A (110)-oriented surface of BeSnSb2 (I-42d) (6.4 Å thin film) was studied in rev-vdW-DF2 (remark: doubtful: it includes the strain energy of another functional's geometry), where its surface energy γ equals 0.73 J m-2.
A (100)-oriented surface of Mg2AgAlSe4 (I-42m) (8.9 Å thin film) was studied in HSE06, where its surface energy γ equals 0.71 J m-2.
A (110)-oriented surface of Hf4IrAu (P4/mmm) (6.8 Å thin film) was studied in HSE06 (remark: doubtful: it includes the strain energy of another functional's geometry), where its surface energy γ equals 1.97 J m-2.
Within SevenNet-0 (machine-learned potential), a (001)-oriented surface of Rb2SrSnTe4 (I-42m) (11.9 Å thin film) is found to have a surface energy γ of 0.28 J m-2.
A (0001)-oriented surface of Au2Ga2Sb (P63/mmc) (19.2 Å thin film) was studied in HISS+SOC (remark: doubtful: it includes the strain energy of another functional's geometry), where its surface energy γ equals 0.70 J m-2.
Within WC, a (100)-oriented surface of SrNiGe2 (Cmmm) (4.1 Å thin film) (remark: doubtful: it includes the strain energy of another functional's geometry) is found to have a surface energy γ of 1.07 J m-2.
Within PBEsol, a (010)-oriented surface of CdHgZnSe3 (Cm) (8.4 Å thin film) is found to have a surface energy γ of 0.29 J m-2.
A (11-20)-oriented surface of Co2Pd3Ni2 (R3m) (6.5 Å thin film) was studied in SOGGA (remark: doubtful: it includes the strain energy of another functional's geometry), where its surface energy γ equals 2.22 J m-2.
Within HSE03, a (100)-oriented surface of NbW4 (C2/m) (13.0 Å thin film) (remark: doubtful: it includes the strain energy of another functional's geometry) is found to have a surface energy γ of 3.82 J m-2.
A (110)-oriented surface of Fe2Ir (C2/m) (10.5 Å thin film) was studied in HSE06 (remark: doubtful: it includes the strain energy of another functional's geometry), where its surface energy γ equals 2.51 J m-2.
Within SevenNet-l3i5 (machine-learned potential), a (010)-oriented surface of CsGaCl3 (P-1) (6.6 Å thin film) is found to have a surface energy γ of 0.06 J m-2.
The (11-20) surface of InAl3As2Sb2 (P3m1) (10.6 Å film) was studied in MS-B86bl (remark: doubtful: it includes the strain energy of another functional's geometry), where its surface energy γ equals 0.36 J m-2.
A (100)-oriented surface of NbW8 (I4/mmm) (9.5 Å thin film) was studied in PET-OMat-S (machine-learned potential), where its surface energy γ equals 3.93 J m-2.
Within r2SCAN, the (010) surface of MgCd2STe2 (Imm2) (13.2 Å film) is found to have a surface energy γ of 0.27 J m-2.
Within r2SCAN, the (110) surface of MoPt2Cu (P4/mmm) (3.9 Å film) is found to have a surface energy γ of 2.34 J m-2.
A (001)-oriented surface of SrHN (Cmcm) (16.3 Å thin film) was studied in LDA (remark: doubtful: it includes the strain energy of another functional's geometry), where its surface energy γ equals 0.43 J m-2.
A (101)-oriented surface of Ti2TaNi2Al5 (P4/mbm) (5.3 Å thin film) was studied in PET-OMat-S (machine-learned potential), where its surface energy γ equals 1.88 J m-2.
A (010)-oriented surface of La2PtCuGe4 (Amm2) (8.7 Å thin film) was studied in N12 (remark: doubtful: it includes the strain energy of another functional's geometry), where its surface energy γ equals 1.20 J m-2.
Within HSE06, a (11-20)-oriented surface of KZnSb (P63/mmc) (6.7 Å thin film) is found to have a surface energy γ of 0.44 J m-2.
A (100)-oriented surface of SrRhCoSi2 (I-4m2) (4.0 Å thin film) was studied in LDA (remark: doubtful: it includes the strain energy of another functional's geometry), where its surface energy γ equals 1.76 J m-2.
A (010)-oriented surface of Mn6Rh5Pd (Cmmm) (6.4 Å thin film) was studied in MACE-MPA-0 (machine-learned potential), where its surface energy γ equals 1.76 J m-2.
Within PBEsol, a (111)-oriented surface of Cs2BiF6 (Fm-3m) (16.1 Å thin film) is found to have a surface energy γ of 0.05 J m-2.
Within mBEEF, a (110)-oriented surface of MgMnAu2 (P4/mmm) (6.8 Å thin film) (remark: doubtful: it includes the strain energy of another functional's geometry) is found to have a surface energy γ of 0.96 J m-2.
A (110)-oriented surface of HfFeRhAl (F-43m) (10.8 Å thin film) was studied in PBEsol, where its surface energy γ equals 2.43 J m-2.
The (11-20) surface of Pt2Pd7 (P-31m) (4.8 Å film) was studied in PBEsol, where its surface energy γ equals 1.96 J m-2.
A (010)-oriented surface of ordered CdSe0.5Te0.5 (Cm) (11.1 Å thin film) was studied in PET-MAD-S 1.6+D3(BJ) (machine-learned potential), where its surface energy γ equals 0.37 J m-2.
A (10-10)-oriented surface of YAgAl (P-62m) (12.4 Å thin film) was studied in WC (remark: doubtful: it includes the strain energy of another functional's geometry), where its surface energy γ equals 1.52 J m-2.
A (111)-oriented surface of L12 TaRh3 (Pm-3m) (17.8 Å thin film) was studied in r2SCAN, where its surface energy γ equals 2.63 J m-2.
Within PBEsol, a (100)-oriented surface of Pt7AlGe2 (I4/mmm) (4.0 Å thin film) is found to have a surface energy γ of 1.88 J m-2.
Within PET-OMAD-S (machine-learned potential), a (010)-oriented surface of Ga4NP2As (Cm) (7.4 Å thin film) is found to have a surface energy γ of 0.70 J m-2.
Within r²SCAN+SOC, a (11-20)-oriented surface of Zr2PbC MAX phase (8.4 Å thin film) (remark: doubtful: it includes the strain energy of another functional's geometry) is found to have a surface energy γ of 1.82 J m-2.
A (0001)-oriented surface of Mn3C2 (R-3c) (8.8 Å thin film) was studied in PBEsol, where its surface energy γ equals 2.92 J m-2.